DFT results

single-silanol-terminated (101) surface of α-cristobalite SiO2 with a hydroxyl density of 4.9 nm⁻², etch step (*O)3Si(CF3) + H2O(g) → (*O)2Si(CF3)(OH) + *OH (H2O breaking the Si-O back bond), simulation box with 1.63 nm² in-plane area by r²SCAN+rVV10 (remark: charges from the smooth valence density) -> Bader charge on the reacting Si in the TS 3.18 e, Bader charge on the reacting H in the TS 0.65 e
a-Si3N4 with 4.3 NH2/nm² and 4.3 NH/nm², reaction [C3H4F3S]* + MoO2Cl2 → Cl* + [C3H4F3S]MoO2Cl at a full inhibitor layer of CF3C2H4SH (bound by CF3C2H4SH + NH2* → C3H4SF3* + NH3; 3.4 per nm²), less one molecule per cell,, 1.16 nm² of surface per supercell by r²SCAN+rVV10 (remark: an unconfirmed saddle; one patch of a glass that a learned potential made; the reference layer relaxed to a lower form; the slab has a lower form) -> Bader charge on the reacting Si atom in the transition state 3.06 e, Bader charge on the reacting S atom in the transition state -0.54 e, Bader charge on the reacting Mo atom in the transition state 2.46 e, Bader charge on the reacting Cl atom in the transition state -0.73 e